First-principles data

| Formula | System | Method | Remark | Result |
|---|---|---|---|---|
| In-Ga-O in the amorphous phase (In:Ga at. ratio 1:2) | O atom (of those within 4 Å) whose 1s level changes most at an O vacancy (charge +2) | LAK ΔSCF on r²SCAN geometries | not checked against measurements; a learned potential made the glass; some sites include a lasting rearrangement of the glass | 1-standard-deviation spread of the O 1s XPS chemical shift over 37 sites 0.43 eV |
| amorphous In-Ga-Zn oxide (In:Ga:Zn = 2:1:2) | hydroxyl's O at interstitial H (charge +1) | LAK ΔSCF on r²SCAN geometries | a learned potential made the glass; some sites aren't minima in HSE06; some sites include a lasting rearrangement of the glass | 1-standard-deviation spread of the O 1s XPS chemical shift over 28 sites 0.39 eV |